{"compound": "IrB(30-31) surface", "space_group": "No. 187", "method": "r²SCAN", "specific surface energy [J/m2]": 2.10}
{"compound": "CaLaZn(PO4)F4", "space_group": "No. 82", "method": "HSE", "calculated bandgap [eV]": 6.44}
{"compound": "AgSc23Se24S24", "space_group": "No. 1", "method": "r²SCAN", "atomic volume [Å³/atom]": 21.7}
{"compound": "Zr3RuOs2B3(311) surface", "space_group": "No. 51", "method": "r²SCAN", "vacuum work function [eV]": 4.12}
{"compound": "Be3GeTe5(100) surface", "space_group": "No. 1", "method": "r2SCAN+rVV10", "remark": "may be polar", "specific surface energy [J/m2]": 0.53}
{"compound": "Ca2Cu6FePt7O24", "space_group": "No. 2", "method": "r2SCAN+U", "remark": "the magnetic order is undecided", "largest site-resolved magnetic moment [μ_B]": 3.91, "spontaneous magnetization [T]": 0.02, "absolute spin polarisation at the Fermi level [%]": 35, "energy change from FM to the most stable non-FM ordering [meV per magnetic atom]": -6.2}
{"compound": "chalcostibite CuSbS2(013) surface", "method": "r2SCAN+rVV10", "specific surface energy [J/m2]": 0.45}
{"compound": "NaCdInI2Br2", "space_group": "No. 62", "method": "derived from HSE06, and from the study of doping limits (r2SCAN, against HSE06's band edges)", "Fermi energy range ΔEF between the two doping limits [eV]": 0.67}